{"compound": "CaCu4Ga", "space_group": "P-6m2", "method": "DFT-r2SCAN", "main component V_zz of the EFG tensor at Ca [×10²¹ V/m²]": 2.67, "EFG asymmetry parameter η at the Ca site": 0.00, "magnitude of the Ca quadrupole coupling constant [MHz]": 2.64, "Ca NQR frequency ν_NQR (highest line) [MHz]": 0.565, "main component V_zz of the EFG tensor at Ga [×10²¹ V/m²]": -4.53, "EFG asymmetry parameter η at the Ga site": 0.00}
{"compound": "LaPdZn6", "space_group": "P4/mmm", "method": "DFT-r2SCAN", "main component V_zz of the EFG tensor at La [×10²¹ V/m²]": 4.86, "EFG asymmetry parameter η at the La site": 0.00, "magnitude of the La quadrupole coupling constant [MHz]": 24.2, "La NQR frequency ν_NQR (highest line) [MHz]": 5.19, "main component V_zz of the EFG tensor at Pd [×10²¹ V/m²]": 1.14, "EFG asymmetry parameter η at the Pd site": 0.00}
{"compound": "Zr2CoSi", "space_group": "P21/m", "method": "DFT-r2SCAN", "main component V_zz of the EFG tensor at Co [×10²¹ V/m²]": 3.78, "EFG asymmetry parameter η at the Co site": 0.46, "magnitude of the Co quadrupole coupling constant [MHz]": 38.4, "Co NQR frequency ν_NQR (highest line) [MHz]": 8.04, "main component V_zz of the EFG tensor at Si [×10²¹ V/m²]": 1.43, "EFG asymmetry parameter η at the Si site": 0.62}
{"compound": "Nb4C3As", "space_group": "P63/mmc", "method": "DFT-r2SCAN", "main component V_zz of the EFG tensor at As [×10²¹ V/m²]": -4.59, "EFG asymmetry parameter η at the As site": 0.00, "magnitude of the As quadrupole coupling constant [MHz]": 34.5, "As NQR frequency ν_NQR (highest line) [MHz]": 17.3}